DFT results

| formula | system | method | remark | N 1s CLS w.r.t. N coordinated to 2 C and 1 Sn in a free Sn(NMe2)4 molecule [eV] |
|---|---|---|---|---|
| fluorinated monoclinic HfO2(-111), with 18.3 F per nm² | N atom (bonded to 2 C and Sn, and to Hf of the surface; one of 2 alike) of intact adsorbed Sn(NMe2)4, coverage 0.76 per nm² | PBEsol ΔSCF on r2SCAN+rVV10 geometries | not checked against measurements; the surface is metastable, as it has a lower form; a bond of the surface opens | 2.55 |